According to r²SCAN+rVV10, LiI in P63mc has a formation energy per atom of -1.36 eV/atom. In experiments on LiI (Fm-3m), the formation enthalpy is -64.8 kcal/mol, or -1.41 eV/atom (single crystal, 298 K).
At the r²SCAN level, pyrite-type O2Si shows a crystallographic density Dx of 4.55 g/cm^3, an energy relative to competing phases of 543 meV/atom and an atomisation energy per atom of 5.93 eV/atom. In experiments on O2Si (phase not stated), the density is 2.65 g/cm³ (crystalline) and the cohesive energy is 433 kcal/mol.
At the HSE level, AgLiO2 in P21/m, #11 shows a theoretical band-gap energy of 2.07 eV.
At the HSE level, HfO2 in Pca21 shows a theoretical band-gap energy of 6.08 eV. As measured, HfO2 (monoclinic, P21/c) has a band gap of 5.7 eV.